compound & symmetry & method & result \\
\hline
LaNiPdGe$_2$ (lanthanum nickel palladium germanide) & #129 & r2SCAN & mean Bader charge (La) 1.56 e; mean Bader charge (Ni) -0.48 e; mean Bader charge (Pd) -0.57 e; mean Bader charge (Ge) -0.25 e \\
Sr$_2$RhPtGa$_4$ intermetallic & #38 & r2SCAN & mean Bader charge (Sr) 1.37 e; mean Bader charge (Rh) -1.21 e; mean Bader charge (Pt) -1.53 e; mean Bader charge (Ga) 0.00 e \\
NbMnRuGe (niobium manganese ruthenium germanide) & #216 & r2SCAN & mean Bader charge (Nb) 1.14 e; mean Bader charge (Mn) -0.01 e; mean Bader charge (Ru) -0.93 e; mean Bader charge (Ge) -0.20 e \\
Gd6C3Cl5 & C2/m & r2SCAN & mean Bader charge (Gd) 1.73 e; mean Bader charge (C) -2.16 e; mean Bader charge (Cl) -0.78 e \\